First-principles data

amorphous ternary oxide containing indium and zinc in a mole ratio of 1 to 5, Zn atom (bonded to 4 O; 2.94 Å from the defect) at interstitial H (charge -1; as H on metal; nearest metals Zn at 1.6 Å, Zn at 1.9 Å, Zn at 2.4 Å, Zn at 2.4 Å and Zn at 2.9 Å); r2SCAN (remark: not checked against measurements; a learned potential made the glass; usually not the lowest form at this charge; without the cell's charged background, about 0.2 eV higher per unit of positive charge; with the core hole its sign may differ); initial-state Zn 1s core-level shift (CLS) from the mean Zn binding energy in the defect-free film: 0.37 eV; initial-state chemical shift of the Zn 1s XPS binding energy from the same atom's defect-free value: 0.04 eV
CI2⁻ formation by electron attachment to gas-phase COI2 with loss of a neutral oxygen atom; CCSD(T)//ωB97X-D3(BJ) (remark: not checked against measurements); thermochemical threshold Eth(0 K): 5.03 eV
InGaZnO4 quenched into the amorphous state at 270 K ps⁻¹, O atom (bonded to 2 In and 1 Ga; 3.77 Å from the defect) at an O vacancy (charge 0; the missing O was bonded to 1 In and 2 Zn; nearest metals Zn at 1.7 Å, Zn at 1.7 Å, In at 2.5 Å, Ga at 3.6 Å and Zn at 3.6 Å); r2SCAN (remark: such values missed their lab check; a learned potential made the glass); ¹⁷O QCC (C_Q): 4.42 MHz; electric-field-gradient (EFG) asymmetry η: 0.63
surface reaction MoCl4(ads) + AlH3(ads) → AlH3Cl(ads) + MoCl3(ads) on Mo(110); r2SCAN+rVV10//rev-vdW-DF2 (remark: this method puts whole depositions too far uphill; a bond is so stretched that an adsorbate may be little more than its pieces); reaction energy relative to isolated adsorbed species, without coadsorbate interactions: 0.74 eV